Calculated properties

Compound  System  Theory  Remark  Electric quadrupole coupling constant C_Q of the O-17 nucleus [MHz]
amorphous 2:3:1 indium-gallium-zinc oxide  O atom (bonded to 2 In and 1 Ga at 1.82 to 2.21 Å), melt-quench model no. 6, without defects  HSE06 on r2SCAN geometries  such values missed their lab check; a learned potential made the glass  5.51
amorphous indium gallium oxide with an atomic In:Ga ratio of 1:5  O atom (bonded to 1 In and 2 Ga; 2.90 Å from the defect) at interstitial H (charge +1; as a hydroxyl; nearest metals Ga at 2.4 Å, Ga at 2.6 Å, Ga at 2.9 Å, Ga at 2.9 Å and In at 3.1 Å)  LAK on r2SCAN geometries  such values missed their lab check; a learned potential made the glass; includes a lasting rearrangement of the glass  4.27